First-principles data

Ga₃CuTi₂ [Cm]; r2SCAN; average net Bader charge per Ti atom: 1.20 e; average net Bader charge per Cu atom: -0.66 e; average net Bader charge per Ga atom: -0.58 e
TlLi₂Br₃ [P4̄m2]; r2SCAN+rVV10; average net Bader charge per Li atom: 0.89 e; average net Bader charge per Tl atom: 0.69 e; average net Bader charge per Br atom: -0.83 e
AlAg₃Mg₄ [P4/mmm]; r2SCAN; average net Bader charge per Mg atom: 1.55 e; average net Bader charge per Ag atom: -1.60 e; average net Bader charge per Al atom: -1.40 e
Yb2Pb [P63/mmc]; r2SCAN; average net Bader charge per Yb atom: 1.08 e; average net Bader charge per Pb atom: -2.17 e
Mo₄Ti₂Ge₃C₃ [C2/c]; r2SCAN; average net Bader charge per Ti atom: 1.53 e; average net Bader charge per Mo atom: 0.97 e; average net Bader charge per Ge atom: -0.69 e; average net Bader charge per C atom: -1.63 e
CuMg₄Sr [Pmma]; r2SCAN; average net Bader charge per Sr atom: 1.22 e; average net Bader charge per Mg atom: 0.66 e; average net Bader charge per Cu atom: -3.85 e
Ag₈Cr [I4/mmm]; r2SCAN; average net Bader charge per Cr atom: 0.75 e; average net Bader charge per Ag atom: -0.09 e
Sr2YPd4Ge3 [P-4m2]; r2SCAN; average net Bader charge per Sr atom: 1.39 e; average net Bader charge per Y atom: 1.60 e; average net Bader charge per Pd atom: -0.85 e; average net Bader charge per Ge atom: -0.33 e
Ir₃Ni₁₃ [Amm2]; r2SCAN; average net Bader charge per Ni atom: 0.11 e; average net Bader charge per Ir atom: -0.47 e
PdSi₆₄ [R3̄m]; r2SCAN; average net Bader charge per Pd atom: -0.70 e; average net Bader charge per Si atom: 0.01 e
Y₃NCl₆ [P1̄]; r2SCAN; average net Bader charge per Y atom: 2.13 e; average net Bader charge per N atom: -1.80 e; average net Bader charge per Cl atom: -0.77 e
La2NpS5 [Pnma]; r2SCAN; average net Bader charge per La atom: 1.93 e; average net Bader charge per Np atom: 2.06 e; average net Bader charge per S atom: -1.19 e
AlPt₂Ba₂ [C2/c]; r2SCAN; average net Bader charge per Ba atom: 1.18 e; average net Bader charge per Pt atom: -1.77 e; average net Bader charge per Al atom: 1.19 e
SrC [C2/m]; r2SCAN+rVV10; average net Bader charge per Sr atom: 1.00 e; average net Bader charge per C atom: -0.98 e
NpCs₅O₅ [C2/m]; r2SCAN+U; average net Bader charge per Cs atom: 0.66 e; average net Bader charge per Np atom: 2.74 e; average net Bader charge per O atom: -1.21 e
Cu₂Hf₂Mg [P4/mbm]; r2SCAN; average net Bader charge per Mg atom: 1.49 e; average net Bader charge per Hf atom: 1.21 e; average net Bader charge per Cu atom: -1.95 e
MgSiF₆ [P3̄1c]; r2SCAN; average net Bader charge per Mg atom: 1.82 e; average net Bader charge per Si atom: 3.43 e; average net Bader charge per F atom: -0.87 e
TiHfAs₂ [P3̄m1]; r2SCAN; average net Bader charge per Hf atom: 1.69 e; average net Bader charge per Ti atom: 1.45 e; average net Bader charge per As atom: -1.57 e
ZrScY₂Sb₄ [P2/m]; r2SCAN+rVV10; average net Bader charge per Y atom: 1.69 e; average net Bader charge per Sc atom: 1.58 e; average net Bader charge per Zr atom: 1.58 e; average net Bader charge per Sb atom: -1.64 e
La2Ir3PtP4 [P-4m2]; r2SCAN; average net Bader charge per La atom: 1.62 e; average net Bader charge per Ir atom: -0.58 e; average net Bader charge per Pt atom: -0.52 e; average net Bader charge per P atom: -0.24 e
SrPdO₅As [C2/c]; r2SCAN; average net Bader charge per Sr atom: 1.69 e; average net Bader charge per Pd atom: 1.26 e; average net Bader charge per As atom: 2.77 e; average net Bader charge per O atom: -1.15 e
CoHf₂Sc [Cmcm]; r2SCAN; average net Bader charge per Sc atom: 1.33 e; average net Bader charge per Hf atom: 0.51 e; average net Bader charge per Co atom: -2.35 e
SnInAg [Ima2]; r2SCAN; average net Bader charge per Ag atom: -0.36 e; average net Bader charge per In atom: 0.28 e; average net Bader charge per Sn atom: 0.08 e
C14H14B2CuN2O8S4 [P-1]; r2SCAN+rVV10; average net Bader charge per S atom: -0.18 e
CaCsAsO₄ [P2₁/m]; r2SCAN; average net Bader charge per Cs atom: 0.89 e; average net Bader charge per Ca atom: 1.63 e; average net Bader charge per As atom: 2.73 e; average net Bader charge per O atom: -1.31 e
C₄H₁₄Cl₂N₂O₆Zn [C2/c]; r2SCAN+rVV10; average net Bader charge per N atom: -1.17 e; average net Bader charge per H atom: 0.43 e; average net Bader charge per Zn atom: 1.25 e; average net Bader charge per C atom: 1.01 e; average net Bader charge per O atom: -1.26 e; average net Bader charge per Cl atom: -0.69 e
ZnPt₂TiCa [I4̄m2]; r2SCAN; average net Bader charge per Ca atom: 1.44 e; average net Bader charge per Ti atom: 1.48 e; average net Bader charge per Pt atom: -1.56 e; average net Bader charge per Zn atom: 0.21 e
delta-TaON; r2SCAN; average net Bader charge per Ta atom: 2.84 e; average net Bader charge per O atom: -1.28 e; average net Bader charge per N atom: -1.55 e
FeYC [P4₂/mmc]; r2SCAN; average net Bader charge per Y atom: 1.81 e; average net Bader charge per Fe atom: 0.05 e; average net Bader charge per C atom: -1.86 e
Al₃Au₈Ca₃ [C2/m]; r2SCAN; average net Bader charge per Ca atom: 1.47 e; average net Bader charge per Au atom: -1.24 e; average net Bader charge per Al atom: 1.85 e
Pd₂Co₃La₈ [C2/m]; r2SCAN; average net Bader charge per La atom: 1.01 e; average net Bader charge per Co atom: -1.57 e; average net Bader charge per Pd atom: -1.67 e
RuScSrO₆ [P312]; r2SCAN; average net Bader charge per Sr atom: 1.70 e; average net Bader charge per Sc atom: 2.09 e; average net Bader charge per Ru atom: 2.40 e; average net Bader charge per O atom: -1.03 e